DFT results

When TiWPtCu (Pmmm, orthorhombic) is calculated with HSE06, the calculated bandgap is 0.0 eV.
We ran Stillinger-Weber (force field) on CdHg6S7 (R3m, rhombohedral) and found that its incompressibility is 67 GPa.
We ran r2SCAN on MgV4AlC2 (P-6m2, hexagonal) and found that its average volume per atom is 13 Å^3/atom.
When TaV2CN2 (Cm, monoclinic) is calculated with r2SCAN, the mean density of states in a window of roughly ±0.2 eV centred on E_F is 0.611 states/eV per atom, the direction-averaged Drude plasma frequency is 3.379 eV and the directionally averaged resistivity–mean free path product is 11.79 10⁻¹⁶ Ω m².
We ran PBEsol on Ti5Ru4Al (P4/mmm, tetragonal) and found that its incompressibility is 198 GPa.
We ran SevenNet-0 (machine-learned potential) on Au3Al (P6_3/mmc, hexagonal) and found that its ΔH_f is -0.2 eV per atom.
When MnCu4In (F-43m, cubic) (+2% uniaxial strain along [110]) is calculated with r²SCAN+rVV10, the net spin moment is 0.7 μ_B/atom.
When Ba3LaO4 (C2/m, monoclinic) (-3% biaxial strain in the (001) plane) is calculated with PBEsol (remark: without LO-TO splitting), the highest Γ-point phonon frequency is 385 cm^-1.